S/Ge(100), coverage 0.8 S nm⁻², adsorbed on the clean p(2×2) buckled-dimer reconstruction, surface unit cell of 1.28 nm² | r2SCAN+rVV10 (remark: this method missed its lab check on level shifts) | highest occupied level of the slab's upper half (relative to vacuum): -5.23 eV | lowest unoccupied level of the slab's upper half (relative to vacuum): -4.74 eV
Al4Sb3As (P-43m), Ga on Al's site, an ordered alloy | r2SCAN+rVV10 with HSE06 band edges | only stable charge: 0.00 e
amorphous SiO2 on monolayer MoS2, Si atom (bonded to 3 O at 1.59 to 1.60 Å and 1 S at 2.33 Å; 2.6 Å from the defect's centre; 1.4 Å into the amorphous SiO2 from the interface) at an O vacancy (charge +2; 1.8 Å into the amorphous SiO2 from the interface) in a stack | HSE06 ΔSCF on HSE06+D3(BJ) geometries (remark: atoms' shifts narrowly missed their lab check; one small model of the interface; includes a wider rearrangement of the stack; the frozen core made Si's shifts 12% too large in test molecules) | core-level Si 2p binding-energy shift (relative to the mean line inside the amorphous SiO2 without the defect): 0.61 eV
wurtzite zinc monoxide (No. 186), point defect Sb_Zn, q = +2, S = 1/2, no electron-phonon scattering, orientational average | PBEsol (partly with r2SCAN force constants) + T-matrix and Boltzmann transport (remark: the same calculation in r2SCAN missed its lab check on dopants that give free carriers; the defect's scattering is probably a little low; leaves out scattering by the defect's spin or reorientation) | lattice thermal conductivity at 300 K (1e17 defects/cm³): 46.3 W/(m K) | lattice thermal conductivity at 300 K (1e18 defects/cm³): 45.2 W/(m K) | lattice thermal conductivity at 300 K (1e19 defects/cm³): 38.7 W/(m K) | lattice thermal conductivity at 300 K (1e20 defects/cm³): 21.6 W/(m K) | lattice thermal conductivity at 300 K (1e21 defects/cm³): 6.94 W/(m K)
baddeleyite-type hafnium(IV) oxide, Mg_Hf-W_Hf pair, charge state +1, total spin 1/2, approximate point group C1 | PBEsol on HSE06 geometries (remark: this charge is never the stable one) | net spin on all the Hf atoms: -0.03 electrons | net spin on all the Mg atoms: 0.00 electrons | net spin on all the O atoms: 1.04 electrons | net spin on all the W atoms: 0.00 electrons
tantalum disilicide (No. 180), Cr impurity, chemical potentials bounded by the elemental phases or spontaneous vacancy formation, competing compounds not considered | PBEsol on r2SCAN geometries (remark: the same calculation in r2SCAN missed its lab check; this route is in doubt) | equilibrium activation energy of diffusion by Ta vacancies, from its most stable site (Ta-rich): 9.03 eV | equilibrium activation energy of diffusion by Ta vacancies, from its most stable site (Si-rich): 7.29 eV
adsorbate-free Mo (110) facet, surface Mo atom (bonded to 10 Mo, and to 2 O of the adsorbate; 0.2 Å above the adsorbate-free surface's top heavy atom) beside intact adsorbed Ru(acac)3, coverage 0.65 × 10¹⁴ cm⁻² | RPBE ΔSCF on r2SCAN+rVV10 geometries (remark: its lab check passed, but had no case like this; partly dissociated, with a bond stretched by over 18%; at best metastable, as a reacted form is lower) | core-level Mo 3d5/2 binding energy (from the Fermi level, calibrated to one measured line): 227.98 eV | core-level Mo 3d5/2 binding-energy shift (relative to the substrate's own line): 0.08 eV
amorphous Al2O3 on amorphous InGaZnO4, In atom (bonded to 4 O at 2.11 to 2.19 Å and 1 S at 2.57 Å; bonded to the added S; 0.8 Å into the amorphous Al2O3 from the interface) at an O vacancy with added S (charge +2; 1.6 Å into the amorphous InGaZnO4 from the interface) in a stack | r2SCAN ΔSCF on HSE06 geometries (remark: atoms' shifts narrowly missed their lab check; one small model of the interface; the band offset between the layers probably has the wrong sign) | core-level In 3d binding-energy shift (relative to the mean line inside the amorphous InGaZnO4 without the defect): 0.67 eV